Zr2TiPtN in P4/mmm
functional: r2SCAN
Re(ε) at 633 nm: 0.41
imaginary part of the dielectric constant at a wavelength of 633 nm: 18

BaCa2Zn2Si2 in R-3m
functional: r2SCAN
cell volume per atom: 24.3 A^3/atom

C13H10ClNO3S in P-1
functional: r²SCAN+rVV10
size of the S NMR quadrupolar coupling C_Q: 10.2 MHz
highest nuclear quadrupole resonance frequency of sulfur: 5.17 MHz
principal EFG component V_zz at the Cl site: 34.7 ×10²¹ V/m²
electric field gradient asymmetry η at the chlorine nucleus: 0.11
size of the Cl NMR quadrupolar coupling C_Q: 68.6 MHz
highest nuclear quadrupole resonance frequency of chlorine: 34.4 MHz

ScZr2Ni in P4mm
functional: r2SCAN
elastic tensor component C11: 170 GPa
elastic tensor component C12: 51.9 GPa
elastic tensor component C13: 74.3 GPa
elastic tensor component C33: 87.9 GPa
elastic tensor component C44: 49.9 GPa
elastic tensor component C66: 28.9 GPa

CaAgSb in F-43m
functional: HSE06
theoretical band gap: 0.57 eV

Cs2K3H5 in C2/m
functional: r²SCAN+rVV10
hole effective mass at 10° from the normal to the ab plane: 1.0 m₀
m* of holes at 10° from the a-axis: 2.2 m₀
hole effective mass along the b axis: 4.2 m₀

Ti2Al in Cmcm
functional: r2SCAN
net magnetic moment μ: 0.00 μ_B/atom

FeRuRh2 in I4/mmm
functional: r2SCAN
interband ε_2 at 3 eV: 20
interband ε_2 at 5 eV: 5.6

Sr3Al2MoO9 in P-3m1
functional: r2SCAN
m_e*: 1.50 m₀

Th5GeSe4 in Immm
functional: r²SCAN+rVV10
(ρλ)_max (worst transport axis): 16.5 ×10⁻¹⁶ Ω m²

La2MnScSe6 in P21/c
functional: r²SCAN+rVV10
closest Mn–Se contact distance: 2.49 Å
closest Sc–Se contact distance: 2.63 Å
closest La–Se contact distance: 3.00 Å

C10H18N8NiO2 in P-1
functional: r²SCAN+rVV10
formation energy: -0.12 eV/atom